Ag1 Cu2 Fr1 Te2 (No. 12) by DFT (r2SCAN) -> average bond length from Te to its 3 closest atoms 2.542 Å
ordered Sc$_{0.25}$In$_{0.25}$Al$_{0.5}$N (No. 166), ε$_{biax}$ = -3.6% in the (0001) plane by DFT (PBEsol) -> volume 9.5 Å³/atom
Fe4Al3 (I4/mmm), +1.5% uniaxial strain along [001] by PET-OMat-S (machine-learned potential) -> E$_{strain}$ 0.664 meV per atom, tension-positive uniaxial stress 1.098 GPa
Au2Sb (Fm-3m) by WC -> computed E$_{gap}$ 0.00 eV
Ti2CuNi3Al2 (P-4m2) by DFT (PBEsol) -> ρ(300 K) 43.2 μΩ cm
ordered Fe$_2$Sb$_{0.25}$As$_{0.5}$P$_{0.25}$ (No. 44) by SCAN+rVV10 (remark: doubtful) -> volume 14.0 Å³/atom
TiNbCu2 (P4/mmm) by PET-OMAD-S (machine-learned potential) -> K$_0$ 148 GPa
AgMg5 (P-62m) by rVV10 -> formation enthalpy -0.07 eV/atom
Ir1 Nb6 Pd1 (No. 139) by HSE12s -> computed E$_{gap}$ 0.00 eV
Ti3GaN2 (P63/mmc) by AM05 -> mean density of states in a window of roughly ±0.4 eV centred on E$_F$ 0.484 states/eV per atom
ordered PbCdS$_{1.5}$Te$_{0.5}$ (No. 160) by revTPSS -> conduction-band effective mass 0.73 m_0
Ac1 Li2 Na1 P2 (No. 164), ε$_{biax}$ = -1.5% in the (0001) plane by hybrid DFT (HSE06) -> computed smallest direct gap 1.774 eV
H5 Ir1 Sr2 (No. 107), +2.4% [001] uniaxial strain by PBEsol+D3(BJ) -> volume 13.0 Å³/atom
TaRhPt2 (P4/mmm) by DFT (r2SCAN) -> K$_0$ 289 GPa
ordered Mo$_{0.75}$W$_{0.25}$O$_3$ (No. 1), ε$_{biax}$ = +3% in the (001) plane by DFT (PBEsol) -> volume 13.6 Å³/atom
Ga1 Ge1 P1 (No. 156) by PET-MAD-S 1.6 (machine-learned potential) -> volume 21.1 Å³/atom